Computed values

formula	symmetry	case	theory	remark	result
rutile TiO2	P42/mnm, #136	Cr-on-Ti substitution, charge -1, spin 3/2, about D2h symmetry, nucleus: O with 2 Ti at 1.91 Å and 1 Cr at 1.99 Å, 1.99 Å from the atom with the most spin, mean of 2 alike	r2SCAN on HSE06 geometries	in a test radical the isotropic part was over 25% off the all-electron value	isotropic ¹⁷O hyperfine coupling a 2.21 MHz; axial ¹⁷O hyperfine coupling b (A∥ = a + 2b) 0.31 MHz
oxygen vacancy near the SiO2/GaN(1-100) interface	-	d = 3.9 Å from interface 1 into a-SiO2, local coordination 2 × Si	DFT-HSE06	one site in one model	net spin moment (charge state 0) 0.00 μB; shortest distance across the vacancy, Si-Si (charge state 0) 2.33 Å
amorphous In-Ga mixed oxide with a molar In-to-Ga ratio of 3:1	-	O atom (bonded to 3 In; 2.85 Å from the defect) at interstitial H (charge -1; as a hydroxyl; nearest metals In at 2.5 Å, In at 2.6 Å, In at 2.8 Å, In at 3.0 Å and In at 3.3 Å)	LAK on r2SCAN geometries	such values missed their lab check; a learned potential made the glass; it may ionize in a larger cell; metals trap two of the electrons, and in HSE06 such forms are almost never as stable as charge +1	quadrupole coupling C_Q of ¹⁷O 4.09 MHz
(100)-oriented Si0.5Ge0.5 with every surface dimer passivated as Si–OH and Ge–H, on alternate sides of the dimer row	-	etch step (*GeH)(*Si)2Si(OH) + HF(g) + HF(g) → (*GeH)(*Si)2SiF + HF(g) + H2O(g) (HF replacing OH, with a second HF as the proton's relay), initial d(Si–O) = 1.66 Å, d(Si–Si) = 2.35 and 2.36 Å, d(Si–Ge) = 2.47 Å at the reacting Si, 1.66 Å bond cleaved, 1.22 nm² supercell	HSE06-D3(BJ)//r2SCAN+rVV10 with a ωB97M-V cluster correction	not checked against measurements; one random arrangement of the alloy	co-adsorption energy of both molecules before reaction (negative if bound) -1.31 eV; reaction energy (from the separated reactants to the separated products) -0.39 eV; reaction energy (from the separated reactants to the adsorbed products, before desorption) -1.16 eV; desorption energy of both gaseous products 0.76 eV
gas-phase dissociative electron attachment e⁻ + Ge(hmds)(OH) → Ge(hmds)⁻ + OH	-	hmds: bis(trimethylsilyl)amido	PBE0-D3(BJ)//ωB97X-D3(BJ)	not checked against measurements	thermochemical threshold energy at 0 K 3.35 eV
MgO	Fm-3m	Na on Mg's site next to Ti on Mg's site, charge -1, spin 1, about C2v symmetry, nucleus: Ti with 6 O at 2.13 to 2.20 Å, part of the defect and with the most spin	r2SCAN on HSE06 geometries	not checked against measurements	quadrupole coupling eQVzz/h of ⁴⁷Ti -36.2 MHz
zinc-blende InP	F-43m, #216	N-on-P substitution paired with an In monovacancy, charge -2, spin 1/2, about Cs symmetry, nucleus: P with 4 In at 2.56 to 2.58 Å, 4.06 Å from the atom with the most spin, mean of 2 alike	DFT-HSE06	-	net spin on the atom (in its Voronoi cell) 0.039 electrons; net s spin on the atom (in its PAW sphere) 0.002 electrons; net p spin on the atom (in its PAW sphere) 0.022 electrons
reconstructed F-terminated a-SiO2 surface	-	one impact of a neutral 25 eV Xe atom, normal incidence, impact line 0.56 Å from a F atom 1.4 Å below the top and 0.92 Å from a Si atom 2.3 Å below the top, slab at 0 K	r2SCAN+rVV10 on r2SCAN geometries	not checked against measurements; the slab is thin for this impact; one trajectory, not a mean; a learned potential made the glass	lasting energy change (of the relaxed slab and whatever left it, at rest, over the untouched slab and the free projectile) 3.93 eV
Al3Ni2	P-3m1, #164	vacancy-mediated migration of Bi, starting from Bi_Ni + V_Ni, lowest-energy pair with Bi moved to the Al site	optB86b-vdW on r2SCAN geometries	not checked against measurements; the host rearranges differently round the pair and the lone vacancy	solute-vacancy binding energy (positive if they attract) 1.99 eV
bare molybdenum (110) substrate	-	band of the in-plane vibration of H bonded to three Mo (the lower in wavenumber of 2 such; one mode per cell) at the reacting site after the step aniline → NHPh* + H* (aniline dissociates at a bond to H), supercell cross-section 1.1 nm²	rev-vdW-DF2	such values missed their lab check in r2SCAN+rVV10; the product may have lower forms	harmonic wavenumber 754 cm-1
the reactant complex of the gas-phase protolysis NbF4I + HI → NbF3I2 + HF	-	singlet	ωB97X-D3(BJ)	-	entropy at 298 K and 1 bar relative to the separated reactants -127.8 J/(mol K); total Hirshfeld charge on the first reactant's atoms -0.21 e
Al(CH3CH(CH3)O)(CH3)2 + CH3OH → Al(CH3O)(CH3)2 + CH3CH(CH3)OH (gas phase)	-	-	r2SCAN-D4//ωB97X-D3(BJ)	the same calculation in ωB97M-V missed its lab check on activation energies; the saddle lies below the separated products	activation enthalpy at 298 K (from separated reactants, singlet path) -75.9 kJ/mol
monoclinic ZrO2	-	Ti-on-Zr substitution paired with the F interstitial, charge -2, spin 1/2, about C1 symmetry, nucleus: Zr with 7 O at 2.08 to 2.25 Å, 3.39 Å from the atom with the most spin	DFT-HSE06	hardly checked against measurements for such a metal; the isotropic part is numerically unsure by about 3 MHz; the isotropic part lacks core polarization	isotropic ⁹¹Zr hyperfine coupling a -4.08 MHz
bare NiAl (110) substrate	-	Cl atom (bonded to Nb, and to Al of the surface; one of 4 alike) of intact adsorbed NbCl5, surface concentration Γ = 1.08 nm⁻²	PBEsol ΔSCF on r2SCAN+rVV10 geometries	its lab check passed, but had no case like this	core-level Cl 2p3/2 binding energy (from the Fermi level, calibrated to one measured line) 198.62 eV
gaseous SiH3	-	name: silyl radical	binary-encounter-Bethe (BEB) theory on G0W0 levels//ωB97X-D3(BJ)	not checked against measurements	electron-impact ionization rate coefficient (Maxwellian electrons, kT = 2 eV) 2.3e-16 m³/s; electron-impact ionization rate coefficient (Maxwellian electrons, kT = 3 eV) 1.6e-15 m³/s; electron-impact ionization rate coefficient (Maxwellian electrons, kT = 5 eV) 9.2e-15 m³/s; electron-impact ionization rate coefficient (Maxwellian electrons, kT = 10 eV) 4.2e-14 m³/s
N abstraction from N2O* forming NO* and N* on Rh(111) functionalized with 1.9 acac per nm²	-	1.57 nm² cell, acac: acetylacetonate	RPBE//rev-vdW-DF2	-	reverse activation barrier from the separately adsorbed products 2.15 eV; energy of the transition state relative to the gas-phase reactant 0.75 eV
SiMe3(NMe2) adsorbed on fluorinated α-Al2O3(0001), with 5.1 terminal F and 5.1 bridging F per nm²	-	not dissociated, surface concentration 0.73E14 cm-2	r2SCAN+rVV10	a bond of the surface opens	net Bader charge on the adsorbate 0.09 e; vacuum level shift on adsorption -1.76 eV
cubic Y2O3	-	Y monovacancy paired with the H interstitial, charge -1, spin 1/2, on the Y site with 6 O at a mean 2.28 Å, about C1 symmetry, nucleus: Y with 6 O at 2.21 to 2.35 Å, 2.34 Å from the atom with the most spin	DFT-HSE06	this charge is never the stable one; the isotropic part lacks core polarization	principal ⁸⁹Y hyperfine value (smallest in size) 5.98 MHz; principal ⁸⁹Y hyperfine value (middle in size) 6.19 MHz; principal ⁸⁹Y hyperfine value (largest in size) 6.58 MHz
gaseous SnH3(tBu)	-	name: (tert-butyl)trihydridotin	binary-encounter-Bethe (BEB) theory on G0W0 levels//ωB97X-D3(BJ)	this method missed its lab check	peak total electron-impact ionization cross section 17.2 Å²
fifth intermediate in the aqueous oxidation of the Cd-Te bond of Cd(OH)(H2O)2-TeH (a cluster model of CdTe) by H2O2	-	3 further explicit waters, etchant at 1 mol/L, multistep oxidation; at this point: with the bond whole and a new group other than water on the metal after the oxidant has split	ωB97M-V/SMD//B3LYP-D4	-	Cd-Te Wiberg bond order (bond to the leaving group) 0.32; intrinsic atomic orbital charge on the central Cd 1.46 e; intrinsic atomic orbital charge on the leaving Te 0.63 e
uncovered (10-10) surface of hexagonal wurtzite-type ZnO	-	ordered monolayer of the thiol C12H10S (R-SH → RS* + H*, R = biphenyl-4-yl, H* on a surface anion), grafting density 2.39 molecules/nm², 2 per simulation cell	rev-vdW-DF2	not checked against measurements	reaction energy per molecule (from the uncoated surface and the gas, negative if favourable) -2.59 eV; reaction energy per area (from the uncoated surface and the gas, negative if favourable) -6.2 eV/nm²
gas-phase protolysis WH2Cp2 + CH3CH2OH → WH(CH3CH2O)Cp2 + H2	-	-	ωB97X-D3(BJ)	-	W-H distance (reacting bond in the first reactant) 1.70 Å; W-H Mayer bond order (reacting bond in the first reactant) 0.90; Hirshfeld charge on the W in the first reactant 0.17 e; H-O distance (reacting bond in the second reactant) 0.96 Å; H-O Mayer bond order (reacting bond in the second reactant) 0.98
protolytic elimination of HF from WOF4 + H2O2 to form WO(OOH)F3 in the gas phase	-	-	ωB97M-V//ωB97X-D3(BJ)	this method missed its lab check on activation energies	activation enthalpy at 298 K (from separated reactants, singlet path) 26.0 kJ/mol
Ga vacancy near the interface between Al2SiO5 and GaN(0001)	-	0.8-Å depth in GaN relative to interface 1, (0001) (Ga-polar) GaN face adjoining Al2SiO5, bonded to 3 N plus 1 O atoms	HISS	one site in one model; a metastable level in HSE06; a broken-symmetry spin state; the same calculation in HSE06 missed its lab check	transition level above valence band of GaN (+1/0) 1.31 eV; transition level above valence band of GaN (0/-1) 1.84 eV